Simulation summary

transition-state theory on rev-vdW-DF2//r²SCAN+rVV10 gives the reaction O-H* + CoCp(CO)2 → O-Co(CO)2* + CpH (CoCp(CO)2 = dicarbonyl(cyclopentadienyl)cobalt) at a full inhibitor layer of bis(dimethylamino)dimethylsilane (bound by SiMe2(NMe2)2 + H* → SiC4H12N* + C2H7N; 0.7 per nm²) on methylated a-SiO$_{2}$ (SiOCH model) with 2.8 Si-CH$_{3}$ and 1.4 OH per nm² (supercell area 1.45 nm², p$_{gas}$ = 10 Pa) (remark: not checked against measurements; one patch of a glass that a learned potential made; the slab may have a lower form; with estimated vibrations) a log10 of the net turnover frequency in s⁻¹ at 150 °C, neglecting competing reactions of -20.1, a log10 of the net turnover frequency in s⁻¹ at 250 °C, neglecting competing reactions of -15.7 and a log10 of the net turnover frequency in s⁻¹ at 350 °C, neglecting competing reactions of -13.0.